DFT results

Compound & Case & Method & Remark & Result \\
\hline
otherwise H-terminated Si(110) & reaction GeH3SiH3(g) → GeH2SiH3* + H* (dissociative adsorption) at two bonded surface atoms (bare Si and bare Si), in-plane supercell area of 1.25 nm² & transition-state theory on r2SCAN+rVV10 & this method missed its lab check on barriers & log10 k for the surface reaction of the adsorbed reactant (k in s⁻¹, 800 °C) 10.8; log10 k for the surface reaction of the adsorbed reactant (k in s⁻¹, 1000 °C) 11.1 \\
clean Si(001)-(2×1) apart from the reaction site & reaction CH3* + H* → CH4(g) (recombinative desorption) at neighbouring atoms of two dimers in one row (Si-CH3 and Ge-H), A = 2.36 nm² per surface cell & transition-state theory on RPBE//r2SCAN+rVV10 & r2SCAN+rVV10 missed its lab check on barriers & log₁₀ of the first-order rate constant for barrier crossing at 400 °C, in s⁻¹ -3.3; log₁₀ of the first-order rate constant for barrier crossing at 600 °C, in s⁻¹ 0.4; log₁₀ of the first-order rate constant for barrier crossing at 800 °C, in s⁻¹ 2.8; log₁₀ of the first-order rate constant for barrier crossing at 1000 °C, in s⁻¹ 4.4 \\